HfSi2 (Cmcm, no. 63), 0.2 at% Hf above stoichiometry
functional: r2SCAN + transition-state theory with r2SCAN vibrations
remark: this method missed its lab check on diffusion in compounds; a lower path may exist
Arrhenius activation energy at 300 °C of the net-transport (not tracer) diffusivity of whole formula units (along a): 2.88 eV
log10 of the net-transport (not tracer) diffusivity of whole formula units in cm²/s at 100 °C (along a): -45.2
log10 of the net-transport (not tracer) diffusivity of whole formula units in cm²/s at 300 °C (along a): -31.6
log10 of the net-transport (not tracer) diffusivity of whole formula units in cm²/s at 400 °C (along a): -27.8
prefactor of the net-transport (not tracer) diffusivity of whole formula units (along a): 6e-07 cm²/s
activation volume of the net-transport (not tracer) diffusivity of whole formula units (along a): -1.25 atomic volumes

HBr-dosed m-HfO2(-111), initially clean, at an uptake of 5.3 HBr nm⁻², reaction HBr(g) → HBr(surface, split or whole), simulation cell with a 1.31 nm² cross-section parallel to the surface
functional: rev-vdW-DF2//r2SCAN+rVV10
remark: not checked against measurements; a rebuilt layer, which a real surface needn't reach
mean reaction energy (from zero up to this coverage): -1.44 eV
mean reaction energy (from 3.1 per nm² up to this coverage): -0.97 eV

the reaction HCN* → CN* + H* on Rh(211)
functional: RPBE//rev-vdW-DF2
activation barrier from the adsorbed reactant: 0.34 eV
energy of the transition state relative to the gas-phase reactant: -0.97 eV

Er-doped wurtzite AlN with Er on 16.7% of cation sites, no applied stress, one SQS realization with cell contents Al40Er8N48
functional: r2SCAN+rVV10
density: 4.706 g/cm³
effective polar phonon frequency (perpendicular to c): 611 cm-1
effective polar phonon frequency (along c): 530 cm-1

the gas-phase reaction SeH(NEt2) → Se + HNEt2
functional: r2SCAN-D4//PBE0-D3(BJ)
remark: not checked against measurements
reaction enthalpy at 298 K: 129.0 kJ/mol

amorphous oxide with a metal composition of In:Ga:Zn = 3:1:1, O atom (bonded to 2 In and 1 Ga at 1.84 to 2.17 Å), no defects, quench #4
functional: r2SCAN with semicore states
remark: such values missed their lab check; a learned potential made the glass; the sign means little, as η is near 1
quadrupole coupling C_Q of ¹⁷O: -2.65 MHz

L12 Al3Zr (Pm-3m, no. 221)
functional: r2SCAN + Boltzmann transport
remark: this method missed its lab check
electron mean free path at 295 K, as ρλ over the phonon-limited resistivity: 9.91 nm
current-weighted electron mean free path at 295 K: 10.4 nm

a-Si3N4 with 4.3 NH2/nm² and 4.3 NH/nm², reaction N-H* + Ru(tmm)(CO)3 → N-Ru(CO)3(tmm·H)* (Ru(tmm)(CO)3 = tricarbonyl(trimethylenemethane)ruthenium) at a full inhibitor layer of benzoic acid (bound by PhCOOH + NH2* → C7H5O2* + NH3; 4.3 per nm²), less one molecule per cell,, 1.16 nm² periodic slab, gas held at 10 Pa
functional: transition-state theory on r2SCAN+rVV10
remark: not checked against measurements; from a constrained structure, not a true saddle; its edge-sharing tetrahedra may be unusually reactive; one patch of a glass that a learned potential made; the product can fall back, so it assumes a further step that takes 1 s; the slab has a lower form; the true top may be higher; with estimated vibrations
log10 of the net rate per site in s⁻¹, ignoring competing reactions (150 °C): -33.7
log10 of the net rate per site in s⁻¹, ignoring competing reactions (250 °C): -29.9
log10 of the net rate per site in s⁻¹, ignoring competing reactions (350 °C): -27.2

Σ43 (335)[1-10] symmetric tilt grain boundary in bcc Ta
functional: LAK + Landauer transport
remark: the same calculation in r2SCAN missed its lab check; a lower structure may exist; may depend on the cell's size
specific resistance: 0.602 fΩ m²
mean electron reflection probability: 49.6 %
Landauer conductance per area: 0.8250 ×10¹⁵ S/m²

NiAl (Pm-3m, no. 221), Fe_Al defect
functional: RPBE
local magnetic moment of the Fe defect atom along the cell's: 2.79 μB

interstitial O in amorphous InGaZnO4 of low density (5.24 g/cm³), at a site where it rests at charge 0 as a peroxide ion, with O bonded to Ga at 1.89 Å, Zn at 2.11 Å, and O bonded to Ga at 1.93 Å, Zn at 2.18 Å
functional: r²SCAN
remark: a learned potential made the glass; not checked against measurements, and a related check on crystals missed; the RPA puts such levels lower in energy; one site in one model
transition level below conduction band (0/-2): 0.96 eV

Ge–Ge bond rupture on OH⁻ attack in aqueous medium (germanium represented by the cluster Ge(OH)3–GeH3), extra explicit waters: 3, etchant: 1 M, mechanism: associative
functional: r2SCAN-D4/SMD//B3LYP-D4
remark: this method missed its lab check; the change with temperature is unreliable; ωB97M-V's barriers for Ge and SiGe are far above those from measured etch rates
log10 of the Eyring rate per bond in s⁻¹ (80 °C, 1 mol/L of etchant): 2.2

bare Si(001) slab with the (2×1) reconstruction, band of the symmetric stretch of H bonded to Ge and Si (one mode per cell) at the reacting site after the step Ge2H6(g) → Ge2H5* + H* (at neighbouring atoms of two dimers in one row (bare Si and bare Si)), cell covering 2.4 square nanometres
functional: rev-vdW-DF2
remark: not checked against measurements; the product may have lower forms
infrared intensity (per cell, field normal to the surface): 0.0 km/mol

amorphous SiO2 surface bearing 4.1 OH per square nanometre, etch step (*O)2Si(OH)2 + HF(g) → (*O)SiF(OH)2 + *OH (HF breaking the Si-O back bond, with a neighbouring group of the surface as the proton's relay), Si site, starting Si-O bonds (Å): 1.60, 1.63, 1.64, 1.64, cell 1.45 nm²
functional: rev-vdW-DF2//r2SCAN+rVV10
remark: r2SCAN+rVV10 missed its lab check on barriers; one patch of a glass that a learned potential made; one site of one small amorphous model; the surface is metastable, as it has a lower form
activation barrier (from the adsorbed state): 1.92 eV
transition-state energy (relative to the separated reactants): 1.34 eV
reverse barrier: 1.84 eV

single Mg atom on freestanding graphene with a double vacancy, in its adsorbed configuration
functional: r2SCAN+rVV10
remark: this method missed its lab check
distance from the sheet's mid-plane: 1.55 Å

an isolated pair of neutral Al and Cd atoms, lowest electronic state found, head-on collision, by centre-of-mass energy
functional: scalar-relativistic r2SCAN
remark: not checked against measurements
distance of closest approach (at 1 eV): 2.089 Å
distance of closest approach (at 3 eV): 1.881 Å
distance of closest approach (at 10 eV): 1.582 Å
distance of closest approach (at 30 eV): 1.290 Å
distance of closest approach (at 100 eV): 1.010 Å
distance of closest approach (at 300 eV): 0.774 Å

diamond-cubic Ge, In_Ge defect, q = -1, n_def = 1 × 10²⁰ cm⁻³, no scattering by free carriers
functional: PBEsol (partly with r2SCAN force constants) + T-matrix and Boltzmann transport
remark: the same calculation in r2SCAN missed its lab check on dopants that give free carriers; the host's gap nearly or wholly closes in this functional
lattice thermal conductivity at 200 K: 54.2 W/(m K)
lattice thermal conductivity at 400 K: 27.8 W/(m K)
lattice thermal conductivity at 600 K: 18.4 W/(m K)

peroxide O-O dimer (self-trapped holes, defect charge +2) in amorphous In-Zn-O (5:1 In:Zn), charge +2, as a peroxide ion, with O bonded to Zn at 1.97 Å, In at 2.21 Å, In at 2.54 Å, and O bonded to In at 2.13 Å, In at 2.18 Å
functional: r²SCAN
remark: a learned potential made the glass; the holes would rather be in the valence band
O-O bond length: 1.479 Å
highest harmonic wavenumber of the defect's atoms, with the host held: 892 cm-1
mean Bader charge of that O: -0.71 e

amorphous oxide with a metal composition of In:Ga:Zn = 4:2:3, O atom (bonded to 2 In and 2 Zn at 2.03 to 2.20 Å), no defects, quench #5
functional: r²SCAN
remark: such values missed their lab check; a learned potential made the glass
quadrupole coupling C_Q of ¹⁷O: -1.82 MHz
field-gradient asymmetry η: 0.49

interstitial F in a stack of amorphous SiO2 between Ru(0001) electrodes with 1.1 more O per nm², at a depth of 3.5 Å into the electrode from interface 2, 10.5×10¹³ cm⁻²
functional: LAK
remark: one site in one model
Bader charge of the F atom: -0.71 e

sapphire (Al2O3), H_i–Ca_Al complex, charge 0, C1 symmetry, local vibrational mode: the highest of 2, mainly a stretch of O-H
functional: r²SCAN
share of the mode's kinetic energy (on the defect's H): 0.94
share of the mode's kinetic energy (on an O 0.98 Å from the defect's H): 0.06
angle of the motion from the c axis (for the defect's H): 39 degrees

reaction Si(CH3)(N(C(CH3)(NCH(CH3)2))(CH(CH3)2))* → iPr-amd* + SiCH3* on Co(0001), iPr-amd: N,N'-diisopropylacetamidinate
functional: harmonic transition-state theory on optB88-vdW//rev-vdW-DF2
remark: the same calculation in rev-vdW-DF2 missed its lab check on barriers
log10 of the forward rate constant in s⁻¹ (200 °C): 9.5
log10 of the forward rate constant in s⁻¹ (300 °C): 10.0
log10 of the forward rate constant in s⁻¹ (400 °C): 10.4
log10 of the backward rate constant in s⁻¹ (300 °C, per site at unit coverages): 7.5

gaseous BBr, name: boron monobromide
functional: ωB97M-V//ωB97X-D3(BJ)
B 2p share of the extra electron's orbital in the relaxed anion: 88 %
Br 4p share of the extra electron's orbital in the relaxed anion: 8 %
root-mean-square radius of the extra electron's orbital in the relaxed anion: 2.0 Å

La2Ni2In (P4/mbm, no. 127), geometry optimized at the r²SCAN level
functional: LAK
mean Fermi velocity: 4.27 ×10⁵ m/s